Simulation summary

| crystal | space group | case | method | surface energy per unit area [J/m2] |
|---|---|---|---|---|
| (10-12) TaWC2 surface | P63/mmc, No. 194 | - | r2SCAN | 1.97 |
| NbMnCo2 | Imm2 | (110) surface | r2SCAN | 2.53 |